Calculated properties

[DFT-PBEsol] NaLiGe₂Ta₂O₁₀ (C2): volume = 12.5 Å³/atom